Computed values

NaCl-type YbS / r²SCAN+D4 / ω_TO(Γ): 232 cm-1; vs experiment: zone-centre TO phonon = 195 cm⁻¹ (300 K)
gamma-CuI (space group No. 216) / OFR2 / ω_TO(Γ): 142 cm-1; vs experiment: zone-centre TO phonon = 16.5 meV
3C-SiC / LAK / ω_TO(Γ): 801 cm-1; vs experiment: zone-centre TO phonon = 796 cm⁻¹ (cubic)
delafossite CuGaO2 / HSE06 (remark: the highest polar mode's) / ω_TO(Γ): 624 cm-1
CaWO4 (space group I41/a) / B3LYP (remark: the highest polar mode's) / ω_TO(Γ): 789 cm-1
Mg2Si (space group Fm-3m) / PBE0 / ω_TO(Γ): 283 cm-1; vs experiment: zone-centre TO phonon = 278 cm⁻¹ (infrared absorption maximum)
monoclinic LaVO4 / r²SCAN (remark: the highest polar mode's) / ω_TO(Γ): 884 cm-1
tetragonal BiOBr (space group No. 129) / r²SCAN+D4 (remark: the highest polar mode's) / ω_TO(Γ): 474 cm-1
ZrSnS3 (space group No. 62) / PBE+D3 (remark: the highest polar mode's) / ω_TO(Γ): 334 cm-1
cubic CaF2 / HSE06 / ω_TO(Γ): 245 cm-1; vs experiment: zone-centre TO phonon = 270 cm⁻¹
rock-salt RbBr / PBE0 / ω_TO(Γ): 79.7 cm-1; vs experiment: zone-centre TO phonon = 88 cm⁻¹ (infrared reflectivity oscillator fit)
cubic perovskite BaZrO3 / optB88-vdW (remark: the highest polar mode's) / ω_TO(Γ): 496 cm-1
perovskite KMgF3 / LAK (remark: the highest polar mode's) / ω_TO(Γ): 492 cm-1
CdCl2 (space group R-3m) / r²SCAN+rVV10 (remark: the highest polar mode's) / ω_TO(Γ): 208 cm-1
wurtzite CdS / r²SCAN0 (remark: the highest polar mode's) / ω_TO(Γ): 237 cm-1; vs experiment: zone-centre TO phonon = 235 cm⁻¹ (wurtzite, E1 (E perpendicular to c))
rock-salt SrO (space group No. 225) / PBE0 / ω_TO(Γ): 209 cm-1; vs experiment: zone-centre TO phonon = 231 cm⁻¹
cubic SrF2 / vdW-DF2 / ω_TO(Γ): 210 cm-1; vs experiment: zone-centre TO phonon = 225 cm⁻¹ (fluorite, 80 K)
rock-salt EuTe / PBE+D3 / ω_TO(Γ): 122 cm-1; vs experiment: zone-centre TO phonon = 102.3 cm⁻¹ (IR measurements)
Cs2SnI6 (space group No. 225) / B3LYP (remark: the highest polar mode's) / ω_TO(Γ): 147 cm-1
zinc-blende AlP (space group No. 216) / SCAN / ω_TO(Γ): 443 cm-1; vs experiment: zone-centre TO phonon = 440.3 cm⁻¹
NaNO2 (space group No. 44) / PBE+D3 (remark: the highest polar mode's) / ω_TO(Γ): 1321 cm-1
gamma-CuBr (space group No. 216) / BEEF-vdW / ω_TO(Γ): 103 cm-1; vs experiment: zone-centre TO phonon = 125 cm⁻¹ (zincblende)
BiCu3S3 (space group No. 19) / r²SCAN (remark: the highest polar mode's) / ω_TO(Γ): 346 cm-1
YAG (Y3Al5O12) / HSE06+D3 (remark: the highest polar mode's) / ω_TO(Γ): 814 cm-1
zinc-blende GaSb (space group No. 216) / rVV10 / ω_TO(Γ): 205 cm-1; vs experiment: zone-centre TO phonon = 230 cm⁻¹ (300 K)
rock-salt NaBr / vdW-DF2 / ω_TO(Γ): 127 cm-1; vs experiment: zone-centre TO phonon = 133 cm⁻¹ (300 K, absorption spectra)
ZB GaAs / PBE0 / ω_TO(Γ): 270 cm-1; vs experiment: zone-centre TO phonon = 269 cm⁻¹ (300 K, Raman)
orthorhombic YFeO3 (space group No. 62) / B3LYP (remark: the highest polar mode's) / ω_TO(Γ): 539 cm-1
zinc-blende GaN / r²SCAN-L / ω_TO(Γ): 532 cm-1; vs experiment: zone-centre TO phonon = 555 cm⁻¹ (zincblende, 298 K, Raman)
KF (space group No. 225) / LAK / ω_TO(Γ): 216 cm-1; vs experiment: zone-centre TO phonon = 190 cm⁻¹ (cubic)
WOCl4 (space group I4) / r²SCANh (remark: the highest polar mode's) / ω_TO(Γ): 866 cm-1
CsCl-type TlBr (space group No. 221) / MS2 / ω_TO(Γ): 37.6 cm-1; vs experiment: zone-centre TO phonon = 5.6 meV (CsCl type, 4 K)